formula  space group  method  result
trigonal MnAlIrO6  P-31c  r²SCAN+U  resistivity times mean free path along worst axis 52.6 ×10⁻¹⁶ Ω m²; spin polarisation of current 100 %
monoclinic Cu2Zn2Ga  C2/m  r2SCAN meta-GGA  resistivity times mean free path along worst axis 10.2 ×10⁻¹⁶ Ω m²
tetragonal Co5Pt  P4/mmm  r2SCAN meta-GGA  resistivity times mean free path along worst axis 11.6 ×10⁻¹⁶ Ω m²; spin polarisation of current 49 %
orthorhombic Ca3Pt2P3  Cmcm  r2SCAN meta-GGA  resistivity times mean free path along worst axis 178 ×10⁻¹⁶ Ω m²
YZr2Zn6  P6/mmm  r2SCAN meta-GGA  resistivity times mean free path along worst axis 19.5 ×10⁻¹⁶ Ω m²
monoclinic MgZr2TaN4  P2/m  r2SCAN meta-GGA  resistivity times mean free path along worst axis 13.3 ×10⁻¹⁶ Ω m²
monoclinic Ag2ZnGa5  C2/m  r2SCAN meta-GGA  resistivity times mean free path along worst axis 10.8 ×10⁻¹⁶ Ω m²
orthorhombic Ti5P3  Pnma  r2SCAN meta-GGA  resistivity times mean free path along worst axis 35.7 ×10⁻¹⁶ Ω m²
PdAs  Pnma  r2SCAN meta-GGA  resistivity times mean free path along worst axis 12.1 ×10⁻¹⁶ Ω m²
tetragonal PaNiBN  P4/nmm  r2SCAN meta-GGA  resistivity times mean free path along worst axis 230 ×10⁻¹⁶ Ω m²
hexagonal MgPd6Sb2  P-62m  r2SCAN meta-GGA  resistivity times mean free path along worst axis 20.5 ×10⁻¹⁶ Ω m²
rhombohedral Ag6MnCl12  R-3  r²SCAN+U+rVV10  resistivity times mean free path along worst axis 122 ×10⁻¹⁶ Ω m²; spin polarisation of current 88 %
tetragonal SrMnFeAs2  I-4m2  r2SCAN meta-GGA  resistivity times mean free path along worst axis 808 ×10⁻¹⁶ Ω m²
tetragonal Ti3MnFe4  P4/mmm  r2SCAN meta-GGA  resistivity times mean free path along worst axis 19.4 ×10⁻¹⁶ Ω m²; spin polarisation of current 10 %
orthorhombic YSc3Ir2  Pmc21  r2SCAN meta-GGA  resistivity times mean free path along worst axis 27.8 ×10⁻¹⁶ Ω m²
hexagonal BiSc4N3  P63/mmc  r2SCAN meta-GGA  resistivity times mean free path along worst axis 35.7 ×10⁻¹⁶ Ω m²
rhombohedral SrNi2Sn  R-3m  r2SCAN meta-GGA  resistivity times mean free path along worst axis 53.3 ×10⁻¹⁶ Ω m²
AuBe12  I4/mmm  r2SCAN meta-GGA  resistivity times mean free path along worst axis 15.4 ×10⁻¹⁶ Ω m²
HfTiRuRh  P4mm  r2SCAN meta-GGA  resistivity times mean free path along worst axis 13.9 ×10⁻¹⁶ Ω m²
FeNi3Al  C2/m  r2SCAN meta-GGA  resistivity times mean free path along worst axis 15.9 ×10⁻¹⁶ Ω m²; spin polarisation of current 71 %
triclinic Mn3OF5  P1  r²SCAN+U  resistivity times mean free path along worst axis 224 ×10⁻¹⁶ Ω m²; spin polarisation of current 100 %
Ba2ZnGa  P21/m  r2SCAN meta-GGA  resistivity times mean free path along worst axis 55.8 ×10⁻¹⁶ Ω m²; spin polarisation of current 6 %
BaAg3Ga  Imma  r2SCAN meta-GGA  resistivity times mean free path along worst axis 28.0 ×10⁻¹⁶ Ω m²
orthorhombic V2MoMn3B4  Amm2  r2SCAN meta-GGA  resistivity times mean free path along worst axis 25.8 ×10⁻¹⁶ Ω m²; spin polarisation of current -26 %
monoclinic SrSnSi  C2/m  r2SCAN meta-GGA  resistivity times mean free path along worst axis 228 ×10⁻¹⁶ Ω m²
monoclinic Y6As5F  C2/m  r2SCAN meta-GGA  resistivity times mean free path along worst axis 29.3 ×10⁻¹⁶ Ω m²
orthorhombic Y12Co5Te  Immm  r2SCAN meta-GGA  resistivity times mean free path along worst axis 93.2 ×10⁻¹⁶ Ω m²; spin polarisation of current 3 %
tetragonal YNi4As2  P42/mnm  r2SCAN meta-GGA  resistivity times mean free path along worst axis 22.1 ×10⁻¹⁶ Ω m²
orthorhombic Y5NbRu6  Immm  r2SCAN meta-GGA  resistivity times mean free path along worst axis 13.3 ×10⁻¹⁶ Ω m²
monoclinic SrPdAu  C2/m  r2SCAN meta-GGA  resistivity times mean free path along worst axis 38.8 ×10⁻¹⁶ Ω m²
orthorhombic Mg5Pd2Ag  Pbam  r2SCAN meta-GGA  resistivity times mean free path along worst axis 13.3 ×10⁻¹⁶ Ω m²
tetragonal MgNi2Ge2  I4/mmm  r2SCAN meta-GGA  resistivity times mean free path along worst axis 10.2 ×10⁻¹⁶ Ω m²